DFT results

trigonal BaMgAg$_2$Zn$_2$ intermetallic in P-3m1; r²SCAN; density of states at the Fermi level: 0.50 per eV per atom
tetragonal MnCu$_4$Zn intermetallic in P4/mmm; r²SCAN; density of states at the Fermi level: 0.28 per eV per atom
tetragonal Ba$_2$In$_7$Ga intermetallic in P-4m2; r²SCAN; density of states at the Fermi level: 0.28 per eV per atom
InTiSe2 in P-6m2; r²SCAN; density of states at the Fermi level: 0.51 per eV per atom
zeta-V$_4$C$_3$; r²SCAN; density of states at the Fermi level: 0.58 per eV per atom
TaVCrRu in F-43m; r²SCAN; density of states at the Fermi level: 0.32 per eV per atom
tetragonal BaPd$_2$Ga$_2$ intermetallic in I4/mmm; r²SCAN; density of states at the Fermi level: 0.55 per eV per atom
hexagonal Y$_3$ZnGa$_3$Sn$_2$ intermetallic in P-62m; r²SCAN; density of states at the Fermi level: 0.37 per eV per atom
tetragonal Sr$_2$Rh$_4$AuSn$_3$ intermetallic in P-4m2; r²SCAN; density of states at the Fermi level: 0.41 per eV per atom
BaMgZn2Ge2 in P-3m1; r²SCAN; density of states at the Fermi level: 0.16 per eV per atom
monoclinic yttrium copper vanadium oxide YCu$_3$V$_4$O$_{12}$ in C2/m; r2SCAN+U; density of states at the Fermi level: 0.12 per eV per atom
tetragonal TiVPd$_{14}$ intermetallic in P4/mmm; r²SCAN; density of states at the Fermi level: 1.00 per eV per atom